Formula, Space group, Case, Theory, Enthalpy of dissolution per Pd atom [eV], Palladium solution energy E_sol at saturation [eV], ΔV per Pd atom [Å3]
monoclinic Co3Ir5, C2/c, dilute solid solution of palladium, r2SCAN, 0.22, 0.26, 0.6
rhombohedral ScTiN2, R-3m, dilute solid solution of palladium, r2SCAN, 2.91, 2.97, 2.8
monoclinic ordered Hf1.5Zr0.5N, C2/m, dilute solid solution of palladium, r2SCAN, 1.20, 2.73, -3.0
hexagonal Hf3GaC2, P63/mmc, dilute solid solution of palladium, r2SCAN, -0.10, 0.96, -0.7
monoclinic Zr2TaC2, C2/c, dilute solid solution of palladium, r2SCAN, 2.28, 3.42, -2.1
Ti3GaC2, P63/mmc, dilute Pd solute, r2SCAN, -0.26, 0.55, 0.4
Co8Ga, I4/mmm, dilute Pd solute, r2SCAN, 0.21, 1.14, 1.9
trigonal diniobium carbide (Nb2C), P-3m1, dilute solid solution of palladium, r2SCAN, 1.70, 2.23, -2.7
tetragonal ordered Sn0.25Ge0.75, P-4m2, dilute solid solution of palladium, r2SCAN, 0.30, 1.31, -6.0
Fe3Co, P4/mmm, dilute Pd solute, r2SCAN, -0.03, 0.21, 6.4
Hf3TiN4, R-3m, dilute Pd solute, r2SCAN, 1.87, 2.35, 2.9
orthorhombic V4SiC2, Cmcm, dilute solid solution of palladium, r2SCAN, 0.00, 0.48, 4.3